layered hexagonal polymorph of ZnO (kept unbuckled) with magnesium on 50% of all metal sites and every other basal plane left dopant-free, stress-free, Zn24Mg24O48 cell | r2SCAN (remark: not checked against measurements) | energy relative to the wurtzite phase 11.3 meV per formula unit
rock salt AlN with Er on 4.17% of the cation sites, stress-free, one quasi-random Al46Er2N48 cell | r2SCAN (remark: the same calculation in r2SCAN+rVV10 missed its lab check) | energy relative to the wurtzite phase 370.8 meV per formula unit
layered hexagonal AlN co-doped with 6.25 cat% Zn and 2.08 cat% W, held flat, stress-free, one quasi-random Al44Zn3WN48 cell | r2SCAN (remark: not checked against measurements) | energy relative to the wurtzite phase 215.4 meV per formula unit
sphalerite-type AlN with Sc occupying 33.3% of the cation sublattice, stress-free, one quasi-random Al32Sc16N48 cell | LDA (remark: not checked against measurements) | energy relative to the wurtzite phase 116.2 meV per formula unit
zinc blende AlN with Sc on 16.7% of the cation sites, stress-free, one quasi-random Al40Sc8N48 cell | LDA (remark: not checked against measurements) | energy relative to the wurtzite phase 89.4 meV per formula unit
layered hexagonal AlN co-doped with 12.5 cat% Ca and 12.5 cat% Ti, held flat, stress-free, one quasi-random Al36Ca6Ti6N48 cell | LDA (remark: not checked against measurements) | energy relative to the wurtzite phase 117.2 meV per formula unit
layered hexagonal (held flat) AlN with Gd on 25% of the cation sites, stress-free, one quasi-random Al36Gd12N48 cell | PBEsol (remark: not checked against measurements) | energy relative to the wurtzite phase 230.5 meV per formula unit
calcium and zirconium co-doped zinc blende AlN, 8.33 at.% Ca and 8.33 at.% Zr on the cation sublattice, stress-free, one quasi-random Al40Ca4Zr4N48 cell | HSE06 on r²SCAN+rVV10 geometries (remark: not checked against measurements) | energy relative to the wurtzite phase 66.4 meV per formula unit
sphalerite-type Al0.67Sc0.33N with B occupying 2.08% of the cation sublattice, stress-free, one quasi-random Al31Sc16BN48 cell | PBEsol (remark: not checked against measurements) | energy relative to the wurtzite phase 103.2 meV per formula unit
rock-salt GaN doped with 4.17 at.% Sb (cation basis), stress-free, one quasi-random Ga46Sb2N48 cell | r²SCAN+rVV10 (remark: this method missed its lab check; an electronic state is unsure; a structure has almost no gap, so the k-mesh may be too coarse) | energy relative to the wurtzite phase 840.6 meV per formula unit
ZnO, layered hexagonal, buckling suppressed by constraint, Sr dopant on 4.17% of cation sites, stress-free, one quasi-random Zn46Sr2O48 cell | r²SCAN+rVV10 (remark: not checked against measurements) | energy relative to the wurtzite phase 116.2 meV per formula unit
layered hexagonal (held flat) AlN with O on 6.25% of anion sites and compensating vacancies on 2.08% of cation sites, stress-free, Al47N45O3 cell | r2SCAN (remark: not checked against measurements) | energy relative to the wurtzite phase 208.6 meV per formula unit
zinc blende GaN with compensating cation and N vacancies on 2.08% and 2.08% of their respective sites, stress-free, Ga47N47 cell | LDA (remark: not checked against measurements; a structure wasn't relaxed in its final electronic state; sensitive to the k-mesh or electronic state) | energy relative to the wurtzite phase 15.9 meV per formula unit
sphalerite-type GaN with Dy occupying 33.3% of the cation sublattice, stress-free, one quasi-random Ga32Dy16N48 cell | r2SCAN (remark: not checked against measurements) | energy relative to the wurtzite phase 66.4 meV per formula unit
Al0.75Sc0.25N, layered hexagonal, buckling suppressed by constraint, La dopant on 4.17% of cation sites, stress-free, one quasi-random Al34Sc12La2N48 cell | r2SCAN (remark: not checked against measurements) | energy relative to the wurtzite phase 183.6 meV per formula unit
layered hexagonal AlN co-doped with 16.7 cat% Ca and 16.7 cat% Ti, held flat, stress-free, one quasi-random Al32Ca8Ti8N48 cell | r²SCAN+rVV10 (remark: not checked against measurements) | energy relative to the wurtzite phase 167.5 meV per formula unit
rock-salt AlN doped with 16.7 at.% B (cation basis), stress-free, one quasi-random Al40B8N48 cell | r²SCAN+rVV10 (remark: this method missed its lab check) | energy relative to the wurtzite phase 391.3 meV per formula unit
rs-AlN doped with 8.33 cation% Zn and 8.33 anion% O, stress-free, one quasi-random Al44Zn4N44O4 cell | r2SCAN (remark: the same calculation in r2SCAN+rVV10 missed its lab check) | energy relative to the wurtzite phase 368.2 meV per formula unit
rock-salt Al0.67Sc0.33N doped with 16.7 at.% La (cation basis), stress-free, one quasi-random Al24Sc16La8N48 cell | HSE06 on r²SCAN+rVV10 geometries (remark: the same calculation in r2SCAN+rVV10 missed its lab check) | energy relative to the wurtzite phase 219.2 meV per formula unit
layered hexagonal (held flat) Al0.67Sc0.33N with La on 4.17% of the cation sites, stress-free, one quasi-random Al30Sc16La2N48 cell | r²SCAN+rVV10 (remark: not checked against measurements) | energy relative to the wurtzite phase 129.4 meV per formula unit
zinc blende ZnO with uncompensated vacancies on 4.17% of the O sites, stress-free, Zn48O46 cell | PBEsol (remark: not checked against measurements) | energy relative to the wurtzite phase 14.0 meV per formula unit
zinc and tantalum co-doped zinc blende AlN, 25 at.% Zn and 12.5 at.% Ta on the cation sublattice, stress-free, one quasi-random Al30Zn12Ta6N48 cell | r2SCAN (remark: not checked against measurements) | energy relative to the wurtzite phase 62.7 meV per formula unit
zinc blende Ga0.75Sc0.25N with La on 8.33% of the cation sites, stress-free, one quasi-random Ga32Sc12La4N48 cell | LDA (remark: not checked against measurements) | energy relative to the wurtzite phase 57.2 meV per formula unit
layered hexagonal (held flat) AlN with compensating vacancies on 4.17% of the cation sites and compensating vacancies on 4.17% of the N sites, stress-free, Al46N46 cell | r2SCAN (remark: not checked against measurements) | energy relative to the wurtzite phase 146.5 meV per formula unit
sphalerite-type AlN with B occupying 8.33% of the cation sublattice, stress-free, one quasi-random Al44B4N48 cell | PBEsol (remark: not checked against measurements) | energy relative to the wurtzite phase 33.7 meV per formula unit
In-substituted ZnO in the rocksalt structure (cation-site occupancy: 4.17% In, 2.08% compensating vacancies), stress-free, one quasi-random Zn45In2O48 cell | HSE06 on r²SCAN+rVV10 geometries (remark: the same calculation in r2SCAN+rVV10 missed its lab check) | energy relative to the wurtzite phase 218.6 meV per formula unit
rock-salt ZnO doped with 33.3 at.% Cd (cation basis), stress-free, one quasi-random Zn32Cd16O48 cell | HSE06 on r²SCAN+rVV10 geometries (remark: the same calculation in r2SCAN+rVV10 missed its lab check) | energy relative to the wurtzite phase 212.5 meV per formula unit
GaN, layered hexagonal, buckling suppressed by constraint, Sc dopant on 12.5% of cation sites, stress-free, one quasi-random Ga42Sc6N48 cell | LDA (remark: not checked against measurements) | energy relative to the wurtzite phase 363.3 meV per formula unit
ZB ZnO containing titanium dopants on 2.08% of cation sites and compensating cation vacancies at a site fraction of 2.08%, stress-free, one quasi-random Zn46TiO48 cell | r2SCAN (remark: not checked against measurements) | energy relative to the wurtzite phase 20.0 meV per formula unit
AlN, layered hexagonal, buckling suppressed by constraint, Sc dopant on 25% of cation sites, stress-free, one quasi-random Al36Sc12N48 cell | HSE06 on r²SCAN+rVV10 geometries (remark: not checked against measurements) | energy relative to the wurtzite phase 109.7 meV per formula unit
layered hexagonal (held flat) GaN with Mg on 2.08% of the cation sites and O on 2.08% of the anion sites, stress-free, one quasi-random Ga47MgN47O cell | HSE06 on r²SCAN+rVV10 geometries (remark: not checked against measurements) | energy relative to the wurtzite phase 468.5 meV per formula unit
ZB AlN containing silicon dopants on 18.8% of cation sites and compensating cation vacancies at a site fraction of 6.25%, stress-free, one quasi-random Al36Si9N48 cell | LDA (remark: not checked against measurements) | energy relative to the wurtzite phase 61.6 meV per formula unit